{"compound": "clean Ir(111)", "system": "surface Ir atom (bonded to 9 Ir, and to Ta of the adsorbate; 0.1 Å above the adsorbate-free surface's top heavy atom) beside intact adsorbed Ta(NtBu)(NEt2)3, coverage 0.63 per nm²", "method": "r2SCAN ΔSCF on r2SCAN+rVV10 geometries", "remark": "its lab check passed, but had no case like this", "Ir 4f7/2 BE (vs. E_F, one-point calibration to experiment) [eV]": 60.45, "E_B(Ir 4f7/2) − E_B(substrate Ir 4f7/2) [eV]": -0.36, "initial-state part of BE(Ir 4f7/2) − BE(substrate Ir 4f7/2) [eV]": -0.54, "Ir 4f7/2 final-state shift vs. the substrate line [eV]": 0.18}